Computed values

compound  space group  method  result
HfTi2Sn  P4/mmm  r²SCAN  mean local plus induced spin moment per Ti atom 1.32 μ_B
ordered Ba0.125Sr0.125Ca0.75  P-6m2  r²SCAN  modulus of elasticity in shear 6.4 GPa; modulus of elasticity in tension 16.7 GPa; lateral contraction ratio ν 0.31; crystal density 2.03 g cm⁻³; bulk modulus of elasticity 14.7 GPa; universal anisotropy index A^U 1.1
MgTe  R-3m  r2SCAN+rVV10  effective mass of electrons in the (001) plane 0.32 m_0; electron effective mass along c 0.69 m_0
CaPd2SnSb  P4/nmm  r²SCAN  wavelength at the reflectance minimum 440 nm; R at the reflectance dip 23 %